We ran rev-vdW-DF2 on the reaction SiF4* → SiF3* + F* on Si-terminated Mo3Si(110) precovered with 14.8 F per nm² (1.35 nm² cell) (remark: the layer has a lower arrangement that the search missed; the barrier may be too high, as the path starts above the reactants' lowest state; the surface itself rearranges; counts from the reactant's rearranged layer; the top may be too high, as its layer is in a higher form than the reactant's; may include a further rebuilding of the surface) and found that its r(Si···F) of the scissile bond in the transition structure is 2.06 angstrom, its magnitude of the imaginary vibrational wavenumber at the saddle point, slab kept rigid is 99 cm-1, its net Bader charge of the adsorbate at the transition state is -0.40 e and its ΔZPE‡ (forward) is -0.03 eV.